amorphous Si4O5N2, one He atom, at one cell's bottleneck, in a ring of 8 Si, 3 N and 5 O atoms, centred 1.98 Å from the nearest atom of the undisturbed glass, closest contact He to O 2.21 Å by r2SCAN+rVV10 (remark: not checked against measurements; a learned potential made the glass) => activation energy of permeability (peak of the lowest-barrier path across the glass, gas-phase reference) 0.46 eV, E<sub>a</sub> for diffusion (highest transition state on the easiest route through the glass vs. the most stable site) 0.50 eV, ZPE correction to the permeation barrier 0.05 eV
the reaction MoCl5* → MoCl4* + Cl* on Mo(110) precovered with 8.0 Cl per nm², 1.12 nm² cell by harmonic transition-state theory on RPBE//rev-vdW-DF2 (remark: the layer rearranges into a higher form than its reference, and a lower one may exist; an adsorbed state may be short-lived; the barrier may be too high, as the path starts above the reactants' lowest state; the barrier may be too low, as DFT didn't follow the whole path) => log10 of the reverse reaction rate per site in s⁻¹ at unit coverages and 300 °C 13.1
a-In-Zn-O (cation ratio In:Zn = 1:5), In atom (neighbours O at 2.09, 2.10, 2.11, 2.17 and 2.21 Å; nearest metal Zn at 2.93 Å; 4.61 Å from the defect) at interstitial H (charge 0; as H on metal; nearest metals Zn at 1.7 Å, Zn at 1.8 Å, Zn at 2.9 Å, Zn at 3.2 Å and Zn at 3.2 Å) by LAK on r2SCAN geometries (remark: a learned potential made the glass; the isotropic part lacks core polarization; this form is never the stable one in HSE06) => ¹¹⁵In isotropic hyperfine coupling constant -40.4 MHz, ¹¹⁵In A-tensor principal value (smallest by absolute value) -36.8 MHz, middle eigenvalue of the In-115 hyperfine matrix (ordered by magnitude) -41.8 MHz, principal value of A(¹¹⁵In) with the largest magnitude -42.7 MHz
cubic diindium trioxide, complex of a N dopant on an O site and H in an interstitial position, charge +1, spin 1/2, about C1 symmetry, nucleus: O with 4 In at 2.15 to 2.23 Å, 2.82 Å from the atom with the most spin by r2SCAN on HSE06 geometries (remark: this charge is never the stable one; in a test radical the isotropic part was over 25% off the all-electron value) => isotropic part of the ¹⁷O hyperfine tensor -14.7 MHz, anisotropic ¹⁷O hyperfine coupling constant b (A∥ = a + 2b) -9.19 MHz
reaction BH<sub>2</sub>(NH<sub>3</sub>)(g) + e⁻ → BH<sub>2</sub>⁺(g) + NH<sub>3</sub>(g) + 2e⁻ by B2GP-PLYP-D3(BJ)//ωB97X-D3(BJ) (remark: not checked against measurements) => minimum energy thermochemically required for the reaction at 0 K 9.44 eV
reaction Al(acac)(CH3)* → Al(acac)* + CH3* on Al-terminated θ-CuAl2(001), acac: acetylacetonate by harmonic transition-state theory on optB88-vdW//rev-vdW-DF2 (remark: the same calculation in rev-vdW-DF2 missed its lab check on barriers; the surface itself rearranges) => log10 of the reverse reaction rate per site in s⁻¹ at unit coverages and 300 °C 6.0
monoclinic zirconium(IV) oxide in No. 14, complex of a C dopant on an O site and a Mg dopant on a Zr site, defect charge +4, O site with CN = 3, C1 point symmetry by RPBE at r2SCAN's lattice => average distance between the defect C atom and 2 neighboring O atoms 1.276 Å
4H-SiC(0001), with one OH on each top Si atom, F atom (bonded to Hf; accepting an H bond from O; one of 3 alike) of intact adsorbed HfF4, coverage 1.02 per nm² by PBEsol ΔSCF on r2SCAN+rVV10 geometries (remark: not checked against measurements; an idealized termination) => chemical shift ΔE<sub>b</sub> of the fluorine 1s binding energy relative to fluorine bonded to hafnium in HfF<sub>4</sub> vapour -3.38 eV
NH<sub>2</sub>- and NH-covered beta-phase Si<sub>3</sub>N<sub>4</sub>(0001) (6.0 and 6.0 per nm², respectively), Si atom (in ClHSi; bonded to H and Cl, and to 2 N of the surface) of the adsorbed product of the step N-H* + N-SiHCl2* → (N)2SiHCl* + HCl (earlier: SiHCl3 binds at N-H and loses Cl as HCl), coverage = 0.67/nm2 by PBEsol ΔSCF on r2SCAN+rVV10 geometries (remark: not checked against measurements; the product may have lower forms) => shift in silicon 2p3/2 binding energy from that of silicon bonded to H and 3 Cl in SiHCl<sub>3</sub> vapour -4.06 eV
NiAs-type IrSn in P63/mmc, r2SCAN structure by LAK + Boltzmann transport with a constant mean free path (remark: not checked against measurements) => transverse ordinary magnetoresistance Δρ/ρ<sub>0</sub> (three-axis mean, B × mean free path = 100 T·nm) 1.0 %, transverse ordinary magnetoresistance Δρ/ρ<sub>0</sub> (three-axis mean, B × mean free path = 1000 T·nm) 26 %, orbital contribution to the longitudinal magnetoresistance at Bλ = 100 T nm, averaged over x, y and z 0.43 %, orbital contribution to the longitudinal magnetoresistance at Bλ = 1000 T nm, averaged over x, y and z 9.7 %
amorphous InGaZnO<sub>4</sub>, O atom (bonded to 2 In and 1 Zn at 1.88 to 2.09 Å), defect-free quenched configuration #2 by r2SCAN with semicore states (remark: such values missed their lab check; a learned potential made the glass) => ¹⁷O quadrupole coupling constant (C_Q) 5.31 MHz
gaseous Mo(allyl)(CO), name: (allyl)(carbonyl)molybdenum by binary-encounter-Bethe (BEB) theory on Hartree-Fock orbitals with an ωB97M-V threshold (remark: not checked against measurements; Hartree-Fock's electronic state may differ from DFT's; a ground state's spin is unsure) => total electron-impact ionization cross section Q<sub>ion</sub>(50 eV) 15.6 Å², total electron-impact ionization cross section Q<sub>ion</sub>(70 eV) 16.4 Å², total electron-impact ionization cross section Q<sub>ion</sub>(100 eV) 16.0 Å², total electron-impact ionization cross section Q<sub>ion</sub>(200 eV) 12.8 Å², total electron-impact ionization cross section Q<sub>ion</sub>(500 eV) 7.55 Å², total electron-impact ionization cross section Q<sub>ion</sub>(1000 eV) 4.59 Å²
otherwise clean Si<sub>0.5</sub>Ge<sub>0.5</sub>(001)-2x1, reaction H* + H* → H2(g) (recombinative desorption) at the two atoms of one dimer (Si-H and Si-H), slab model with a 2.46 nm² lateral cell by r2SCAN+rVV10 (remark: one random arrangement of the alloy) => d(H–H) at the TS (bond formed) 0.99 Å, TS bond length of the shorter of the two Si–H bonds that are cleaved 1.67 Å, R(Si-H) in the transition-state geometry, longer of the two bonds broken 2.03 Å, lower bound on the size of the imaginary frequency along the reaction coordinate at the TS 892 cm⁻¹
titanium(III) nitride in No. 225, vacancy-assisted Li migration, on the Ti sublattice, in a pair with one Ti vacancy by optB86b-vdW on r2SCAN geometries (remark: not checked against measurements) => binding energy of the solute–vacancy pair (positive values mean binding) -0.05 eV
initially bare Si(100), with buckled dimers (p(2×2)), then modified (added HF: 0.8 per nm²), recoil ejection of SiF from the surface, kick along the outward normal to the group SiF as a whole, which has 3 Si-Si bonds to the surface and whose Si lies 1.49 Å below the highest atom, 1.18 nm² cell at 0 K, one trajectory after a recoil of 8.317 eV by r2SCAN molecular dynamics => largest substrate-atom displacement u<sub>max</sub> at the instant the emitted SiF gets clear 1.35 Å
gas-phase dissociation GeMe2(CF3) → GeMe(CF3) + CH3 by B2GP-PLYP-D3(BJ)//ωB97X-D3(BJ) (remark: not checked against measurements) => bond cleavage energy at 0 K 2.04 eV
gas-phase reaction InMe2(OCH2CF3) → InMe2 + OCH2CF3 by r2SCAN-D4//PBE0-D3(BJ) (remark: not checked against measurements) => DH_298 (bond dissociation enthalpy) 340.3 kJ mol⁻¹
Ti-doped monoclinic ZrO<sub>2</sub> (P21/c) with 25% of cation sites substituted, cell and ions relaxed to zero stress, single Zr<sub>24</sub>Ti<sub>8</sub>O<sub>64</sub> SQS cell by GGA-PBEsol (remark: not checked against measurements) => min(a<sub>pc</sub>, b<sub>pc</sub>, c<sub>pc</sub>) 5.046 Å, intermediate edge length of the pseudocubic cell 5.134 Å, maximum pseudocubic lattice parameter 5.250 Å
a-Al<sub>2</sub>O<sub>3</sub> with a surface OH coverage of 7.2 per nm², reaction O-H* + HfCl4 → O-HfCl3* + HCl at a full inhibitor layer of acetic acid (bound by AcOH + OH* → C2H3O2* + H2O; 5.4 per nm²), less one molecule per cell,, 1.11 nm² of surface per supercell by optB88-vdW//r2SCAN+rVV10 (remark: not checked against measurements; one patch of a glass that a learned potential made; the reference layer relaxed to a lower form; the slab has a lower form) => transition-state energy relative to the separated reactants 0.16 eV, reaction barrier from the adsorbed state 1.85 eV, inhibitor-induced shift in transition-state energy (inhibited minus uninhibited surface, each at its best site) 1.68 eV, net reaction energy with reactants and products at infinite separation -0.41 eV
alpha-gallium mononitride, Au in an interstitial position, lowest-energy structure taken separately for each charge by HSE06 hybrid DFT (remark: a charge isn't stable at this strain; not checked against measurements) => ΔE<sub>f</sub> (q = 0) at a hydrostatic volume change ΔV/V<sub>0</sub> = +1.5% -447 meV, ΔE<sub>form</sub> (-2% biaxial strain, (001) plane, q = 0) 1008 meV
wurtzite AlN doped with 8.33% B on the cation sites, with the dopants aligned in continuous columns along the c axis, no applied stress or strain, Al<sub>44</sub>B<sub>4</sub>N<sub>48</sub> cell, mono-domain by r2SCAN+rVV10 (remark: not checked against measurements) => stiffness matrix element C11 425 GPa, stiffness matrix element C12 145 GPa, stiffness matrix element C13 113 GPa, stiffness matrix element C33 393 GPa, stiffness matrix element C44 130 GPa
ordered PbZr<sub>0.5</sub>Ti<sub>0.5</sub>O<sub>3</sub> in No. 160, Ru in an interstitial position by r2SCAN meta-GGA (remark: this charge state isn't settled) => Q<sub>Bader</sub>(Ru), q = +6 1.56 e, Q<sub>Bader</sub>(Ru), q = +5 1.58 e, Q<sub>Bader</sub>(Ru), q = +4 1.36 e, Q<sub>Bader</sub>(Ru), q = +2 0.74 e, Q<sub>Bader</sub>(Ru), q = +1 0.58 e, Q<sub>Bader</sub>(Ru), q = 0 0.39 e
AlN(10-10), with one F on each top Al and one H on each top N, after adsorbing 2.2 HF per nm², periodic surface cell, 0.93 nm² in area by r2SCAN+rVV10 (remark: a rebuilt layer, which a real surface needn't reach) => energy of the highest occupied electronic state in the slab's upper half, with the vacuum level at zero -6.39 eV, local LUMO energy in the slab's upper half (vacuum level as zero) -1.96 eV
the gas-phase dissociative ionization e⁻ + SiMe2(NEt2) → SiMe2⁺ + NEt2 + 2 e⁻ by ωB97M-V//ωB97X-D3(BJ) (remark: not checked against measurements) => minimum energy thermochemically required for the reaction at 0 K 10.48 eV
TS3 for Si–Ge bond cleavage in SiH(GeH<sub>3</sub>)F-GeH<sub>3</sub> (SiGe cluster model) by aqueous OH⁻, 3 further explicit waters, etchant at 1 mol/L, associative path; at this point: H transfer by ωB97M-V/SMD//B3LYP-D4 => q<sub>IAO</sub>(central Si) 1.29 e, IAO-derived partial atomic charge on the Ge being displaced -0.14 e
non-crystalline In–Ga–Zn oxide with [In]:[Ga]:[Zn] = 1:1:4, In atom (bonded to 6 O; to 5 O without the defect; 1.85 Å from the defect) at an O vacancy (charge +2; the missing O was bonded to 2 In, 1 Ga and 1 Zn; nearest metals In at 1.9 Å, Zn at 2.0 Å, Ga at 2.4 Å, In at 2.6 Å and Zn at 3.2 Å) by LAK on r2SCAN geometries (remark: such values missed their lab check, which had only other elements; a learned potential made the glass) => quadrupole coupling constant C_Q of ¹¹⁵In 207 MHz
gaseous AlMe(OMe), name: methoxo(methyl)aluminium by CCSD(T)//ωB97X-D3(BJ) (remark: not checked against measurements) => ionisation energy (vertical) 7.27 eV, adiabatic ionization potential 6.38 eV, electron affinity (vertical) 0.84 eV, EA_adiab 1.17 eV, negative-ion vertical detachment energy 1.40 eV
unsupported (101) nanosheet comprising 8 cationic layers of orthorhombic Pca21-HfO<sub>2</sub>, polar axis [001], HF-covered surfaces (1 HF/36 Å² each) by PBEsol on r2SCAN+rVV10 geometries (remark: not checked against measurements; sensitive to the arrangement of H) => vacuum level (VL) offset of the +P face with respect to the −P face -2.39 eV
gas-phase reaction P(nPr)3 → P(nPr)2 + nPr by a collision-limit estimate on r2SCAN-D4//PBE0-D3(BJ) (remark: not checked against measurements) => common logarithm of an upper bound on the high-pressure-limit rate constant in s⁻¹ at 200 °C -8.7, common logarithm of an upper bound on the high-pressure-limit rate constant in s⁻¹ at 300 °C -3.5, common logarithm of an upper bound on the high-pressure-limit rate constant in s⁻¹ at 400 °C 0.1
dissociation of adsorbed CH<sub>3</sub>Cl into adsorbed CH<sub>3</sub> and Cl on the Al/Rh-terminated RhAl(110) surface by RPBE//rev-vdW-DF2 (remark: not checked against measurements) => surface reaction energy ΔE, each adsorbate in its own cell -0.82 eV
HfF4 adsorbed on bare β-Mo2N(001), coverage 0.69 per nm², intact by rev-vdW-DF2 (remark: the same calculation in r2SCAN+rVV10 missed its lab check; the surface is metastable, as it has a lower form) => electronic adsorption energy ΔE<sub>ads</sub>, exothermic negative -2.41 eV
bond scission of adsorbed CH<sub>3</sub>CH<sub>2</sub>CH<sub>2</sub>CH<sub>3</sub> that gives CH<sub>3</sub>CH<sub>2</sub>CH<sub>2</sub>CH<sub>2</sub>* and H* on platinum (111) by RPBE//rev-vdW-DF2 (remark: not checked against measurements) => surface reaction energy ΔE, each adsorbate in its own cell 0.14 eV